tetragonal TiSiC<sub>2</sub> (P-4m2, No. 115) was studied in SevenNet-0 (machine-learned potential), where its G<sub>H</sub> equals 61.45 GPa, its Hill Young's modulus E<sub>H</sub> equals 166.4 GPa, its C11 equals 320.4 GPa, its C12 equals 119.6 GPa, its C13 equals 160.2 GPa and its C33 equals 212.4 GPa. Ga3PAsSb (Imm2) was studied in PBE, where its G<sub>H</sub> equals 37.41 GPa, its Hill Young's modulus E<sub>H</sub> equals 92.29 GPa, its ν<sub>VRH</sub> equals 0.234, its empirically estimated Vickers hardness equals 5.648 GPa, its aggregate compressional wave velocity V<sub>P</sub> equals 4.687 km/s and its transverse acoustic velocity v<sub>T</sub> in polycrystalline form equals 2.763 km/s.